We ran r²SCAN on an O atom (bonded to 3 In and 2 Zn; 3.73 Å from the defect) at interstitial H (charge -1; as a hydroxyl; nearest metals Zn at 2.6 Å, In at 2.8 Å, Ga at 2.8 Å, In at 2.8 Å and Zn at 2.9 Å) in amorphous In-Ga-Zn-O (In:Ga:Zn = 3:1:2) (remark: not checked against measurements; a learned potential made the glass; it may ionize in a larger cell; metals trap two of the electrons, and in HSE06 such forms are almost never as stable as charge +1; without the cell's charged background, about 0.2 eV higher per unit of positive charge; with the core hole its sign may differ) and found that its initial-state O 1s binding energy relative to the average for oxygen in the defect-free film is 0.36 eV and its ΔEB(O 1s, initial state) with respect to the same site in the defect-free cell is 0.22 eV. We ran rev-vdW-DF2 on the reaction SiH3N(CH3)2* → N(CH3)2* + SiH3* on Si-terminated PtSi(011) (axes b < a < c) precovered with 5.1 F per nm² (1.58 nm² cell) (remark: this method missed its lab check on clean surfaces' barriers; the surface itself rearranges; the layer rearranges into a higher form than its reference, and a lower one may exist; any barrier to entering the layer is left out) and found that its apparent activation energy relative to the gas-phase reactant is 0.19 eV. When B on Ge's site next to N on Ge's site in diamond-cubic Ge (Fd-3m) (net spin 2 μB at charge -2 and 1 μB at charge -3) is calculated with DD-r²SCAN (remark: one charge is never the lowest (negative U); the spin is unsure; it has rearranged away from the named sites; the pair isn't bound at some charges; the carrier changes its orbital on the way; such barriers missed their lab check, and real ones can be far lower), the classical electron capture barrier at charge -2 from the configuration coordinate diagram is 0.00 eV, the non-radiative electron-capture barrier by Marcus theory, starting from charge state -2 is 0.00 eV and the Marcus barrier for hole capture in charge state -3 is 0.42 eV. We ran PBEsol on the band of the symmetric N-H stretch of NH2 bonded to Hf (one mode per cell) at the reacting site before the step N-HfCl2(NH2)* + NH3 → N-HfCl(NH2)2* + HCl (earlier: HfCl4 binds at N-H and loses Cl as HCl, then NH3 replaces the grafted group's Cl with NH2, releasing HCl) on β-Si3N4(0001) with 6.0 NH2 and 6.0 NH per nm² (1.5 nm² cell) and found that its mean length of the bonds involved in the stretch is 1.027 Å. When Co (#194) (in shear on (0001) along [1-100], other stresses relaxed) is calculated with RPBE, the shear component of the Cauchy stress at an imposed shear strain of 1.4% is 1.27 GPa, the shear component of the Cauchy stress at an imposed shear strain of 3.5% is 3.09 GPa, the shear component of the Cauchy stress at an imposed shear strain of 5.2% is 4.42 GPa, the shear component of the Cauchy stress at an imposed shear strain of 6.1% is 4.93 GPa, the shear component of the Cauchy stress at an imposed shear strain of 7% is 5.30 GPa and the shear component of the Cauchy stress at an imposed shear strain of 8.8% is 5.45 GPa. We ran HSE06 on the fluorine-manganese pair (Fᵢ–Mn_Ga) in GaN (gallium nitride) (charge 0, spin 3/2, about Cs symmetry, nucleus: F with 1 Mn at 1.82 Å and 2 Ga at 2.04 Å, part of the defect, 1.82 Å from the atom with the most spin) and found that its Voronoi spin population of the atom is 0.003 electrons and its local p-channel spin population (PAW-sphere projection) is -0.015 electrons. When titanium substituting for gallium in GaP (gallium phosphide) (net spin 1 μB at charge 0 and 2 μB at charge -1) is calculated with r²SCAN, the configuration coordinate displacement ΔQ for the 0/-1 transition is 0.95 amu^½ Å and the largest atom displacement on changing charge state, 0/-1 is 0.03 Å. When the ligand transfer F* + TiCl4 → Cl* + TiFCl3, which hands Cl to a top Hf atom (originally bonded to 6 F; already with 1 Cl in place of as many F) on HfF4(100) (1.52 nm² cell) is calculated with r²SCAN+rVV10 (remark: this method missed its lab check on barriers; a lower path may exist; the barrier may be largely the molecule's release from another site), the forward activation barrier starting from the adsorbed reactant is 1.04 eV, the energy of the transition state relative to the isolated reactants is 0.11 eV and the reverse barrier from the adsorbed products is 0.47 eV. We ran r²SCAN+rVV10 on indium-doped wurtzite ZnO (12.5% of the cation sites) with 6.25% compensating cation vacancies (stress-free, one quasi-random Zn39In6O48 cell, uniform polarization reversal through the layered hexagonal structure) and found that its mean displacement of the anion sublattice relative to the cation sublattice is 0.988 Å and its average effective charge carried by an anion during switching is -1.99 e. When O_i defect in amorphous Ga-Zn oxide, cation ratio Ga:Zn = 1:1 (Fermi level at the conduction band minimum, against ½O2) is calculated with HSE06 (relaxed in HSE06) (remark: a learned potential made the glass; not checked against measurements, and a related check on crystals missed), the σ of the defect formation energy E^f over all sampled sites for q = 0 is 0.18 eV, the σ of the defect formation energy E^f over all sampled sites for q = -1 is 0.30 eV and the σ of the defect formation energy E^f over all sampled sites for q = -2 is 0.44 eV. We ran r²SCAN on nickel substituting for hafnium in zircon-type HfO₄Si (net spin 2 μB at charge 0 and 3 μB at charge -1) (remark: one charge would lose its carrier to a band; such energies were too low in their lab check) and found that its Eem for electron capture at q = 0 (vertical, if radiative) is 1.26 eV and its vertical hole photoionization energy of the defect in charge state 0 is 4.73 eV. We ran RPBE ΔSCF on r²SCAN+rVV10 geometries on a C atom (bonded to H, 2 C and Mo, and to Mo of the surface; one of 2 alike) of intact adsorbed Mo(C6H6)2 on pristine molybdenum (110) substrate (coverage 0.89 per nm²) (remark: its lab check passed, but had no case like this; partly dissociated, with a bond stretched by over 18%) and found that its binding energy of the C 1s photoemission line (zero at the Fermi level, calibrated using one measured line) is 284.36 eV. When H diffusion along the Σ9 (114)[1-10] symmetric tilt grain boundary in fcc Ir is calculated with PBEsol (remark: the same calculation in r2SCAN missed its lab check), the segregation energy from the Ir lattice interior, most stable bulk site as reference (negative = stable segregation) is -0.77 eV. When Al on Si's site next to interstitial O in 4H-SiC (P63mc) (4H polytype, charge 0, Cs symmetry, atom: the defect's O, with 1 C, 1 Si and 1 Al as neighbours) is calculated with r²SCAN, the Einstein wavenumber ν̃_E in the stiffest direction with the remaining atoms held fixed is 920 cm^-1, the Einstein wavenumber along the intermediate principal axis (all other atoms fixed) is 654 cm^-1 and the Einstein-oscillator wavenumber ν̃_E for one atom vibrating along its axis of smallest force constant in an otherwise rigid lattice is 301 cm^-1. We ran r²SCAN on the hydrogen-nitrogen pair (Hᵢ–N_O) in α-quartz O₂Si (net spin 1 μB at charge -1 and 0 μB at charge -2, in a metastable form at charge -2) (remark: one charge is never the lowest (negative U); the pair isn't bound at some charges; one vibration describes it poorly; from an extrapolated curve; such values missed their lab check) and found that its S (q = -2, from the q = -1 geometry) is 53. We ran r²SCAN+rVV10 on rescaled r²SCAN geometries on the boron interstitial in ZrSi₂ (zirconium silicide) (#63) (most stable site, B takes a site of Si and pushes that atom out, B next to 3 Si, host Si displaced off the lattice sites, B taken from α-rhombohedral B) (remark: not checked against measurements) and found that its E_sol (no ZPE) is 2.43 eV.